Computed values

| Crystal | Space group | System | Theory | Remark | Result |
|---|---|---|---|---|---|
| pyrite-type PtP2 | Pa-3 | Ni substituting for Pt, 1 in 8 | PBE0 | - | calculated widest gap in the density of states around E_F 1.701 eV; calculated gap between the highest occupied and lowest unoccupied levels 1.701 eV |
| Ti4GaC2As | P-6m2 | (11-20) surface, 7.7 Å film | GAM | - | work function Φ 3.59 eV |
| Sr2Cu4AlGe3 | P-4m2 | neutral Ge-site vacancy (4-fold site), supercell of 30 atoms | r2SCAN+SOC | - | mean density of states in a window of roughly ±0.4 eV centred on E_F 0.445 states/eV per atom |
| FeCo3 | P4/nmm | neutral Co-site vacancy (next to 9 Co and 5 Fe), Fe-rich environment, 32 atoms per supercell | PBEsol | - | defect formation energy 1.58 eV |
| Hf2Au3Cu | - | film, in (110) orientation,, ≈7 Å thick, Au → Ag substitution at the outermost Au sites | WC | - | work function Φ 4.33 eV |
| Co2Sn3 | P63/mmc | - | SevenNet-l3i5 (machine-learned potential) | without LO-TO splitting | top zone-centre optical mode 225 cm-1 |
| AgP2F12 | P-1 | two-dimensional (2D) nanosheet, layer count 1 | HSE06+D3(BJ) | doubtful: it includes the strain energy of another functional's geometry | E_form -2.31 eV per atom |
| Tl2AlGaSe4 | I-42m | - | r2SCAN+rVV10 | - | volume 25.9 A^3/atom |
| RbMo3Se3 (0001) | P63/m | d_slab = 4.5 Å | HLE16 | - | electron affinity (EA) 4.87 eV |
| Fe3Ni4Ga | I4/mmm | neutral Ni-on-Ga antisite defect, supercell of 32 atoms | r2SCAN | - | mean density of states in a window of roughly ±0.4 eV centred on E_F 0.600 states/eV per atom; near-E_F spin polarization -50.32 %; total spin moment m_s of the cell 46.07 μB; maximum atom-resolved spin moment 3.072 μB |
| Mn2FeGeN | I4/mcm | - | PET-OMat-S (machine-learned potential) | - | elastic stiffness constant C44 71.00 GPa; Voigt-Reuss-Hill Poisson ratio ν_VRH 0.230; isotropic aggregate V_P 5.224 km s⁻¹; transverse sound velocity v_t of the polycrystalline aggregate 3.095 km s⁻¹; Θ_D (elastic) 461.6 K |
| Hf2Ta2GaSi | C2 | - | r2SCAN | - | bulk modulus B_0 174 GPa |
| LaPdBi2 | - | film, in (101) orientation,, ~8 Å thick, indexed on the ordered crystal's axes, outermost Bi replaced by Sb | r2SCAN | - | mean density of states in a window of roughly ±0.2 eV centred on E_F 0.616 states/eV per atom |
| VCr5 (010) | Cmmm | d_slab = 12.0 Å | r2SCAN | - | mean density of states in a window of roughly ±0.2 eV centred on E_F 0.709 states/eV per atom |
| GaAl3PSb3 | R3m | - | PBEsol | - | bulk modulus B_0 57 GPa |
| Y5InGa2 | Fmmm | - | LDA | - | mean density of states in a window of roughly ±0.4 eV centred on E_F 1.087 states/eV per atom |